formula	space group	case	functional	remark	result
amorphous Si3N4 with 4.3 NH2 and 4.3 NH per nm²	-	tris(dimethylamino)(methyl)silane adsorbed, 1.16 nm² cell, gas at 10 Pa	transition-state theory on optB88-vdW//r2SCAN+rVV10	not checked against measurements; one patch of a glass that a learned potential made; the slab has a lower form	log10(θ) at adsorption-desorption equilibrium for the intact molecule, 250 °C, reactions ignored -6.1
non-polar orthorhombic (Pbcn) HfO2 with Y on 6.25% of the cation sites, compensating vacancies on 1.56% of the O sites and uncompensated vacancies on 1.56% of the O sites	-	fully relaxed, single Hf30Y2O62 SQS	DFT-PBEsol	not checked against measurements; an electronic state is unsure	shortest pseudocubic lattice parameter 4.939 Å; middle pseudocubic lattice parameter 5.201 Å; max(a_pc, b_pc, c_pc) 5.691 Å
a-Al2O3/a-InGa3Zn2O8 interface with a nearby oxygen vacancy	-	layer: amorphous InGa3Zn2O8, distance from interface 1: 4.9 Å, bonded atoms: 1 Ga + 1 In + 1 Zn, Fermi level: VBM of a-InGa3Zn2O8, reference: O2 molecules	DFT-r2SCAN	one site in one model; a lower structure may be missing; not checked against measurements	formation energy of the +2 charge state 0.10 eV
lead impurity at the CSL Σ5 (310)[001] symmetric tilt boundary in fcc copper	-	segregation site: most open Cu, boundary area per solute atom = 0.81 nm²	DFT-r2SCAN	this method missed its lab check	solute binding energy relative to a substitutional site in bulk Cu, negative if bound -1.39 eV
interstitial H at the coincidence interface of Al3Sc(111) with Si-terminated 3C-SiC(111)	-	one solute atom per 1.16 nm², matched at 4:13 surface cells, rotated by 13.9°, SiC strained by 4.1% and 4.1%	DFT-r2SCAN	this method missed its lab check; an idealized interface, with no sites tried inside the SiC; the conductor would break within itself first	change in Griffith work of interfacial separation per solute atom (Rice-Wang, negative if embrittling), solute on the Al3Sc fracture surface -0.28 eV; areal change in work of separation caused by the solute (negative if embrittling), solute on the Al3Sc fracture surface -0.04 J/m²
NiSi(010)/S/NiSi(010) sandwich (MnP-type NiSi, 7 S atoms per nm²)	-	stacking from bottom to top, close-packed rows parallel	PBEsol + Landauer transport	the same calculation in r2SCAN missed its lab check on sharp joins of pure metals; an idealized interface	resistance-area product 2.37 fΩ m²; average reflection probability R 57.5 %; areal Landauer conductance 0.2421 ×10¹⁵ S/m²
gaseous WCl3Br2	-	name: dibromotrichlorotungsten	ωB97X-D3(BJ)	-	minimum bond angle θ(Cl–W–Cl) 92 deg; maximum Cl–W–Cl valence angle 175 deg
α-moly disilicide	#139	As at the Si position	RPBE	not checked against measurements	trace of the relaxation volume tensor 3.1 Å3; dE_f/dε for biaxial strain in the (001) plane, tension positive -92 meV/%; strain derivative of the defect formation energy under uniaxial tension along [100] -35 meV/%
amorphous SiO2 with 4.1×10¹⁴ OH/cm²	-	dimethylbis(methylcyclopentadienyl)hafnium adsorbed on a full inhibitor layer of acetic acid (bound by AcOH + OH* → C2H3O2* + H2O; 3.4 per nm²), cell footprint 1.45 nm²	r2SCAN+rVV10	not checked against measurements; one patch of a glass that a learned potential made; the slab has a lower form	adsorption energy for molecular (undissociated) adsorption, negative if favourable -0.88 eV
monoclinic hafnium(IV) oxide	-	P interstitial defect	r2SCAN with HSE06 band edges	a lower state may be missing; the host's gap may be too narrow	(+1/+3) level relative to the valence band maximum 3.52 eV; (+1/+3) level's depth below the conduction band minimum 2.17 eV; (−1/+1) level relative to the valence band maximum 4.07 eV; (−1/+1) level's depth below the conduction band minimum 1.61 eV; (−3/−1) level relative to the valence band maximum 4.38 eV; (−3/−1) level's depth below the conduction band minimum 1.31 eV
CHCHCHCHCCH adsorbate on PtSi(011) with Si termination, indexed with axes b < a < c	-	-	rev-vdW-DF2	-	nearest surface Si distance from adsorbate C 1.87 Å; longest C-C bond length in the adsorbate 1.52 Å
tetragonal LaLi2O7Ta2	#139	cell and coordinates from the r²SCAN meta-GGA	r2SCAN + Boltzmann transport with a constant relaxation time	this method missed its lab check on Hall coefficients for a constant mean free path; the mean Hall coefficient's sign depends on the scattering that is assumed; so anisotropic that a polycrystal's value can lie far from the mean; numerically unsure, as it hardly conducts in one direction	low-field ordinary Hall constant at 295 K for a field applied along the a direction (positive if hole-like) 9.04 ×10⁻¹⁰ m³/C; normal Hall coefficient at 295 K in a weak magnetic field parallel to c (negative for n-type conduction) -8.87 ×10⁻¹⁰ m³/C; ordinary R_H at 295 K (low-field limit, directional average, negative if electron-like) 3.07 ×10⁻¹⁰ m³/C
α-gallium mononitride	-	Sb at the N position, net magnetization 1 μB (q = +1), 0 μB (q = 0)	DFT-r2SCAN	such values missed their lab check	E_rel (q = +1, from the q = 0 geometry) 0.39 eV; electron–phonon coupling strength (Huang–Rhys factor) in charge state +1, from the geometry of charge state 0 9.0; effective harmonic phonon energy of the q = +1 potential energy curve in the +1/0 configuration coordinate diagram 33 meV; E_rel (q = 0, from the q = +1 geometry) 0.45 eV; electron–phonon coupling strength (Huang–Rhys factor) in charge state 0, from the geometry of charge state +1 9.8; effective harmonic phonon energy of the q = 0 potential energy curve in the +1/0 configuration coordinate diagram 37 meV
gaseous InEtCl⁻	-	singlet, anion of: chloro(ethyl)indium	ωB97X-D3(BJ)	-	In Hirshfeld charge -0.06 e; q_Hirshfeld(Et) -0.43 e; Cl Hirshfeld charge -0.51 e
N_O in a-InGaZnO4	-	on the site of the oxygen atom that had bonds of 1.82, 2.01 and 2.11 Å to Ga, Zn and In, E_F at the bottom of the conduction band, with respect to ½N2 and ½O2	DFT-HSE06	a learned potential made the glass; not checked against measurements, and a related check on crystals missed; one site in one model	energy required to form the defect in charge state +1 5.35 eV; energy required to form the defect in charge state -1 3.43 eV
gaseous Mo(C2H5)I(CO)5	-	-	ωB97X-D3(BJ)	a species has a lower, rearranged form	electric dipole moment 3.27 D
adsorbate-free W(110)	-	N atom (bonded to 4 W of the surface) of adsorbed atomic N, adsorbed at an areal density of 0.88/nm²	r2SCAN on r2SCAN+rVV10 geometries	-	Bader effective charge of nitrogen in the ground state -1.33 e; final-state Bader charge of N, including the core-hole charge -1.20 e; number of electrons gained by the adsorbate on core-hole formation from Bader analysis, which overestimates the charge transfer 0.87
MoO2Cl2 adsorbed on bare NiAl(110)	-	coverage 1.08 per nm², intact	vdW-DF2	-	minimum Mo-Ni distance between adsorbate Mo and surface Ni 2.32 Å
surface decomposition of CH3NH* to CH2NH* + H* on the Si termination of NiSi2(111)	-	-	RPBE//rev-vdW-DF2	-	activation energy from the adsorbed reactant 1.13 eV
cubic zinc telluride	-	C interstitial defect	G0W0 from r2SCAN + r2SCAN+rVV10 relaxation energies	a lower state may be missing; spin-orbit coupling matters here, and is left out; not converged with the cell's size; not checked against measurements	(−2/−1) level relative to the valence band maximum 2.15 eV
wurtzite-structure AlN containing 4.17 at.% magnesium and 4.17 at.% zirconium relative to total cations	-	zero stress, single Al44Mg2Zr2N48 SQS, homogeneous polarization switching via the nonpolar h-BN-like phase	DFT (LDA)	not checked against measurements	transition-state energy for polarization switching, relative to the initial polar state 156.4 meV per formula unit; total energy change on polarization reversal with the dopant configuration frozen 2.3 meV per formula unit; P_s = ΔP/2 along the c axis 130.8 μC/cm2
alpha-Al2O3	R-3c	Rh on Al's site, net spin 1 μB at charge -3 and 0 μB at charge -4	HISS + one-dimensional multiphonon theory with HSE06 coupling	one charge is never the lowest (negative U); an unsure charge correction; the repulsion is overstated; depends on where the coupling is taken; such values missed their lab check badly, and real capture can be far faster	direct nonradiative multiphonon electron capture cross section at T = 300 K, initial charge state -3 1.5e-21 cm²
gas-phase ligand exchange Pt(MeCp)(CH3)3 + AlH(CH3)2 → PtH(MeCp)(CH3)2 + Al(CH3)3	-	-	ωB97X-D3(BJ)	-	relative entropy ΔS of the singlet TS in step 2 of 2 at 298 K and 1 bar (separated reactants as zero) -196.5 J/(mol K); zero-point vibrational energy (ZPVE) of the transition state relative to the separated reactants for singlet step 2 of 2 7.3 kJ/mol
gas-phase dissociation WEtCl5 → WCl5 + C2H5	-	-	B2GP-PLYP-D3(BJ)//ωB97X-D3(BJ)	not checked against measurements	bond dissociation energy (BDE) at 0 K 1.09 eV